Computed values

Cm2O2Se (P-3m1) / DFT (r2SCAN) / net magnetic moment 0.00 μB per formula unit
BaCm(PO4)2 (C2/c) / DFT (r2SCAN) / net magnetic moment 6 μB per formula unit / spontaneous magnetization 0.44 T / degree of spin polarisation at the Fermi energy 100 %
CrCmO4Cl (No. 12) / DFT (r2SCAN) / net magnetic moment 0.00 μB per formula unit
RaCmCl5 (No. 15) / r²SCAN+rVV10 / net magnetic moment 7 μB per formula unit / spontaneous magnetization 0.43 T
KCmCl4 (P-1) / r²SCAN+rVV10 / net magnetic moment 0.00 μB per formula unit
Sr2PtCmO6 (No. 14) / DFT (r2SCAN) / net magnetic moment 6 μB per formula unit / spontaneous magnetization 0.50 T / degree of spin polarisation at the Fermi energy 100 %
RbCmS4 (No. 125) / r²SCAN+rVV10 / net magnetic moment 0.00 μB per formula unit
Np2CmO6 (C2) / r²SCAN+U / net magnetic moment 12 μB per formula unit / spontaneous magnetization 1.15 T